First-principles data

* PbWF5 [#15]: r2SCAN+U m*_DOS (electrons) 1.1 m0, Nc at room temperature 2.9e+19 per cm³, energy difference from the first conduction band to the next with the same spin 0.28 eV, mh* 28 m0, m*_DOS,h 16 m0, VB effective density of states at room temperature 1.7e+21 per cm³
* CsMgSbTe3 [Cmc21]: r2SCAN+rVV10 m*_DOS (electrons) 1.3 m0, Nc at room temperature 3.8e+19 per cm³, E_CB2 − E_CB1 0.58 eV, mh* 0.47 m0, m*_DOS,h 0.73 m0, VB effective density of states at room temperature 1.6e+19 per cm³
* KMgSb [#129]: r2SCAN+rVV10 m*_DOS (electrons) 0.41 m0, Nc at room temperature 6.6e+18 per cm³, E_CB2 − E_CB1 0.21 eV, mh* 0.62 m0, m*_DOS,h 3.5 m0, VB effective density of states at room temperature 1.7e+20 per cm³
* K2HfSeS2 [#63]: r2SCAN+rVV10 m*_DOS (electrons) 1.2 m0, Nc at room temperature 3.1e+19 per cm³, E_CB2 − E_CB1 1.08 eV, mh* 0.91 m0, m*_DOS,h 1.4 m0, VB effective density of states at room temperature 4.2e+19 per cm³
* CaV(CO3)2 [#148]: r2SCAN+U m*_DOS (electrons) 5.4 m0, Nc at room temperature 3.2e+20 per cm³, energy difference from the first conduction band to the next with the same spin 0.70 eV, separation between the spin-up and spin-down conduction band minima 0.20 eV, mh* 18 m0, m*_DOS,h 15 m0
* C11H11N3O7 [P-1]: r2SCAN+rVV10 m*_DOS (electrons) 2.9 m0, Nc at room temperature 1.3e+20 per cm³, E_CB2 − E_CB1 0.08 eV, m*_DOS,h 21 m0, VB effective density of states at room temperature 2.4e+21 per cm³, splitting of the top two valence bands 0.01 eV
* Rb4CeU3Te8 [#166]: r2SCAN+rVV10 m*_DOS (electrons) 0.64 m0, Nc at room temperature 1.3e+19 per cm³, energy difference from the first conduction band to the next with the same spin 0.00 eV, separation between the spin-up and spin-down conduction band minima 0.38 eV, mh* 0.94 m0, m*_DOS,h 0.91 m0
* CaPu(BO3)2 [R-3]: r²SCAN m*_DOS (electrons) 17 m0, Nc at room temperature 1.8e+21 per cm³, energy difference from the first conduction band to the next with the same spin 0.49 eV, separation between the spin-up and spin-down conduction band minima 1.00 eV, mh* 9.7 m0, m*_DOS,h 14 m0
* NaBaAs [P-62m]: r2SCAN+rVV10 m*_DOS (electrons) 0.32 m0, Nc at room temperature 4.5e+18 per cm³, E_CB2 − E_CB1 0.27 eV, mh* 0.40 m0, m*_DOS,h 0.51 m0, VB effective density of states at room temperature 9.1e+18 per cm³
* NaCo2(SeO4)2(OH)·H2O [#8]: r2SCAN+U m*_DOS (electrons) 0.55 m0, Nc at room temperature 1e+19 per cm³, energy difference from the first conduction band to the next with the same spin 0.44 eV, mh* 4.7 m0, m*_DOS,h 4.5 m0, VB effective density of states at room temperature 2.4e+20 per cm³
* BaHoCuTe3 [#63]: r2SCAN+rVV10 m*_DOS (electrons) 0.55 m0, Nc at room temperature 1e+19 per cm³, E_CB2 − E_CB1 0.43 eV, mh* 0.46 m0, m*_DOS,h 0.51 m0, VB effective density of states at room temperature 9.3e+18 per cm³
* KPbSb [P63mc]: r2SCAN+rVV10 m*_DOS (electrons) 0.96 m0, Nc at room temperature 2.4e+19 per cm³, E_CB2 − E_CB1 0.13 eV, mh* 0.35 m0, m*_DOS,h 1.2 m0, VB effective density of states at room temperature 3.1e+19 per cm³
* Rb3Sr2SbO6 [#12]: r²SCAN m*_DOS (electrons) 0.40 m0, Nc at room temperature 6.4e+18 per cm³, E_CB2 − E_CB1 2.53 eV, mh* 4.5 m0, m*_DOS,h 13 m0, VB effective density of states at room temperature 1.2e+21 per cm³
* SrZn2As2 [#139]: r²SCAN m*_DOS (electrons) 0.33 m0, Nc at room temperature 4.8e+18 per cm³, E_CB2 − E_CB1 0.75 eV, mh* 0.28 m0, m*_DOS,h 0.57 m0, VB effective density of states at room temperature 1.1e+19 per cm³
* Li2EuGeO2S2 [#5]: r²SCAN m*_DOS (electrons) 0.63 m0, Nc at room temperature 1.2e+19 per cm³, energy difference from the first conduction band to the next with the same spin 0.61 eV, separation between the spin-up and spin-down conduction band minima 0.21 eV, m*_DOS,h 36 m0, VB effective density of states at room temperature 5.5e+21 per cm³
* BiIn2GaSe6 [C2/c]: r2SCAN+rVV10 m*_DOS (electrons) 0.83 m0, Nc at room temperature 1.9e+19 per cm³, E_CB2 − E_CB1 0.23 eV, mh* 1.6 m0, m*_DOS,h 3.3 m0, VB effective density of states at room temperature 1.5e+20 per cm³
* Tl2CrTi2S6 [#2]: r²SCAN m*_DOS (electrons) 1.9 m0, Nc at room temperature 6.4e+19 per cm³, energy difference from the first conduction band to the next with the same spin 0.12 eV, mh* 1.8 m0, m*_DOS,h 5.4 m0, VB effective density of states at room temperature 3.2e+20 per cm³
* Fr2NiCl5 [P4/mmm]: r2SCAN+U+rVV10 m*_DOS (electrons) 8.5 m0, Nc at room temperature 6.2e+20 per cm³, energy difference from the first conduction band to the next with the same spin 1.55 eV, mh* 3.2 m0, m*_DOS,h 7.2 m0, VB effective density of states at room temperature 4.8e+20 per cm³
* Ce3AgGeS7 [#173]: r²SCAN m*_DOS (electrons) 13 m0, Nc at room temperature 1.1e+21 per cm³, energy difference from the first conduction band to the next with the same spin 0.00 eV, separation between the spin-up and spin-down conduction band minima 0.36 eV, m*_DOS,h 27 m0, VB effective density of states at room temperature 3.6e+21 per cm³
* Pb2ReO5 [#13]: r²SCAN m*_DOS (electrons) 5.2 m0, Nc at room temperature 3e+20 per cm³, energy difference from the first conduction band to the next with the same spin 0.00 eV, mh* 1.9 m0, m*_DOS,h 3.1 m0, VB effective density of states at room temperature 1.3e+20 per cm³
* CaMgTe2 [Pmmn]: r2SCAN+rVV10 m*_DOS (electrons) 0.74 m0, Nc at room temperature 1.6e+19 per cm³, E_CB2 − E_CB1 0.00 eV, mh* 0.58 m0, m*_DOS,h 0.59 m0, VB effective density of states at room temperature 1.1e+19 per cm³
* K6Te2Se [#71]: r2SCAN+rVV10 m*_DOS (electrons) 0.32 m0, Nc at room temperature 4.5e+18 per cm³, E_CB2 − E_CB1 0.99 eV, mh* 15 m0, m*_DOS,h 22 m0, VB effective density of states at room temperature 2.6e+21 per cm³
* Zr2TiPd4Sb4 [#121]: r²SCAN m*_DOS (electrons) 0.91 m0, Nc at room temperature 2.2e+19 per cm³, E_CB2 − E_CB1 0.01 eV, mh* 0.62 m0, m*_DOS,h 1.9 m0, VB effective density of states at room temperature 6.5e+19 per cm³
* MgSeO3 [#62]: r²SCAN m*_DOS (electrons) 2.3 m0, Nc at room temperature 9e+19 per cm³, E_CB2 − E_CB1 0.00 eV, mh* 1.7 m0, m*_DOS,h 2.0 m0, VB effective density of states at room temperature 7.3e+19 per cm³